Calculated properties

glassy GeO2, reaction Ge-O + HF → Ge-F + H-O of one molecule with one Ge-O bond, at the top of the barrier, for one 1.73 Å bond picked for a low TS, first shell of attacked Ge: 4 O, of leaving O: 2 Ge, angle at that O: 130° by r2SCAN+rVV10 (remark: a learned potential made the glass; other bonds change too; the attacked bond doesn't fully break) -> leaving-group distance d(Ge–O_lg) at the attacked Ge 1.81 angstrom, Ge–F distance (attacked atom to the molecule's F) 2.70 angstrom, F(molecule)–H(transferred) distance 1.28 angstrom, separation between the departing oxygen and the hydrogen being transferred 1.11 angstrom